Simulation summary

With r2SCAN meta-GGA, we obtain for Cr2AlTe4 in Fd-3m, #227 a volume of 27 Å³/atom.